DFT results

Formula; Symmetry; Functional; Remark; me* [m_e]
Cd2Zn3S2Se3; Imm2; v2-sregTM; -; 0.13
MgLu2TiO6; R-3; PBEsol; doubtful; 2.13
GaGeO3; #162; HLE16; -; 0.31
GaAl3Sb3As; #6; LDA; -; 0.06